FeNi2 (space group I4/mmm) by EAM (force field) -> lowest zone-centre optic mode frequency (negative when imaginary) 183.1 cm⁻¹
orthorhombic ZrSiC$_{2}$ (space group Pmc2$_{1}$) by PET-MAD-S 1.6 (machine-learned potential) -> lowest zone-centre optic mode frequency (negative when imaginary) 118.3 cm⁻¹
monoclinic ZrTi$_{2}$N$_{3}$ (space group C2/m) by PET-OMat-S (machine-learned potential) -> lowest zone-centre optic mode frequency (negative when imaginary) 142.7 cm⁻¹
monoclinic BiSbSTe$_{2}$ (space group Pm) by LDA -> lowest zone-centre optic mode frequency (negative when imaginary) 36.97 cm⁻¹
trigonal TiNbC (space group P3m1) by PBEsol -> lowest zone-centre optic mode frequency (negative when imaginary) 189.7 cm⁻¹
InGaNSb (space group R3m) by PET-OMat-S (machine-learned potential) -> lowest zone-centre optic mode frequency (negative when imaginary) 56.72 cm⁻¹
trigonal FePtNi (space group P3m1) by PET-OMat-S (machine-learned potential) -> lowest zone-centre optic mode frequency (negative when imaginary) 85.11 cm⁻¹
tetragonal Ti$_{4}$CN$_{3}$ (space group P4/mmm) by PBEsol -> lowest zone-centre optic mode frequency (negative when imaginary) 202.0 cm⁻¹